* the gas-phase dissociative ionization e⁻ + GaH3(OMe2) → GaH3 + Me2O⁺ + 2 e⁻: ωB97M-V//ωB97X-D3(BJ) (remark: not checked against measurements) thermochemical threshold energy at 0 K 10.37 eV
* Ga-doped anatase TiO2 (3 Ga substituting for Ti and 1 interstitial Ga per 16 formula units), lowest-energy configuration found, zero stress, space group P1, axes of the ideal anatase cell with a ≤ b: GGA-PBEsol (remark: not checked against measurements; includes local shifts around the defects) mean polar displacement of Ti along a 0.006 Å, mean polar displacement of Ti along b 0.008 Å, mean polar displacement of Ti along c 0.018 Å
* an intermediate of the gas-phase ligand exchange Rh(acac)(cod) + AlH3 → RhH(cod) + AlH2(acac), singlet, with both the old and the new bonds; acac: acetylacetonate, cod: 1,5-cyclooctadiene: ωB97X-D3(BJ) Rh-O distance (bond that the reaction breaks) 2.08 Å, Rh-O Mayer bond order (bond that the reaction breaks) 0.26, Al-H distance (bond that the reaction breaks) 1.78 Å, Al-H Mayer bond order (bond that the reaction breaks) 0.44, Rh-H distance (bond that the reaction forms) 1.65 Å, Rh-H Mayer bond order (bond that the reaction forms) 0.53
* wurtzite GaN, titanium interstitial defect (Ti_{i}), charge +1, spin 3/2, about C3v symmetry, nucleus: Ga with 4 N at 1.92 to 2.04 Å and 1 Ti at 2.56 Å, 2.56 Å from the atom with the most spin, mean of 3 alike: HSE (remark: the ground state is unsure; the isotropic part lacks core polarization) principal ⁶⁹Ga hyperfine value (smallest in size) -12.8 MHz, principal ⁶⁹Ga hyperfine value (middle in size) -21.1 MHz, principal ⁶⁹Ga hyperfine value (largest in size) -22.6 MHz
* AlN (P6_3mc), decohesion at a (10-10) layer of interstitial hydrogen atoms, WZ phase, H coverage of the plane 3.24 nm⁻² = 1 per 2 primitive surface cells, cell charge q = 0, interlayer distance at the cut 1.79 Å, both surfaces Al–N terminated: r2SCAN+rVV10 on r2SCAN geometries (remark: not checked against measurements) change in the rigid work of separation per H atom (from the pure crystal's) -1.11 eV, peak traction (in rigid separation, estimated at r2SCAN's peak opening) 42.2 GPa, relative change in the peak traction (from the pure crystal's, estimated at r2SCAN's peak opening) -6.9 %
* [Au(C6H5N3)(H2O)3]³⁺(aq), square planar, singlet, ligand bound by 1 ring N, protonated at ring N; ligand, in any protonation state: benzotriazole: B3LYP-D4/C-PCM with 12 explicit outer waters mean bond length from Au to the ligand's ring N 1.999 Å, mean bond length from Au to water 2.004 Å, number of hydrogen bonds donated to the outer waters 7, number of hydrogen bonds accepted from the outer waters 1
* bare Co(0001) surface, surface Co atom (bonded to H and 9 Co; level with the adsorbate-free surface's top heavy atom; one of 2 alike) beside reacted trisilylamine (split into H8NSi3 (on Co) and H (on Co)), surface coverage 1.19 nm⁻²: PBEsol ΔSCF on r2SCAN+rVV10 geometries (remark: its lab check passed, but had no case like this; other products may be lower; about the mean of a spin-split line) core-level Co 2p3/2 binding-energy shift (relative to the substrate's own line) -0.16 eV
* the gas-phase reaction TiCl4 + HF → TiFCl3 + HCl: transition-state theory on ωB97M-V//PBE0-D3(BJ) (remark: not checked against measurements; the barrier from the reactants' complex may be much higher) log10 of the rate per molecule in s⁻¹ under 100 Pa of the co-reactant (200 °C) -0.4, log10 of the rate per molecule in s⁻¹ under 100 Pa of the co-reactant (300 °C) 0.3, log10 of the rate per molecule in s⁻¹ under 100 Pa of the co-reactant (400 °C) 0.8